First-principles data

full-Heusler LiIrGa2 / DFT-PBE / density 9.94 g/cm³ / energy above competing phases -68 meV/atom / cohesive energy 4.03 eV/atom / states at Fermi level 0.41 per eV per atom
Ca1 Li1 N1 (#62) / DFT-r2SCAN / density 2.39 g/cm³ / energy above competing phases -37 meV/atom / cohesive energy 3.59 eV/atom
epsilon-Bi2O3 / DFT-r2SCAN / density 8.51 g/cm³ / energy above competing phases -48 meV/atom / cohesive energy 3.90 eV/atom [observed: Bi2O3 (P21/c): cohesive energy = 1735.6 kJ/mol (298 K, standard enthalpy of atomisation); Bi2O3 (α (bismite), P21/c): density = 9.371 g/cm³ (298 K, X-ray density)]
Rh6Ir4Pt (C2/m) / DFT-r2SCAN / density 17.01 g/cm³ / energy above competing phases 8 meV/atom / cohesive energy 6.10 eV/atom / states at Fermi level 1.09 per eV per atom
DyPt2Ge2 (P4/nmm) / DFT-r2SCAN / density 12.64 g/cm³ / energy above competing phases 17 meV/atom / states at Fermi level 0.51 per eV per atom
In2 Mg6 Sn1 (#189) / DFT-r2SCAN / density 4.02 g/cm³ / energy above competing phases 46 meV/atom / cohesive energy 2.16 eV/atom / states at Fermi level 0.34 per eV per atom
KCu3Te2 (C2/m) / r2SCAN+rVV10 / density 5.90 g/cm³ / energy above competing phases 25 meV/atom / cohesive energy 3.44 eV/atom
Mg14 O15 Zn1 (#87) / r2SCAN+rVV10 / density 3.86 g/cm³ / energy above competing phases 4 meV/atom / cohesive energy 5.26 eV/atom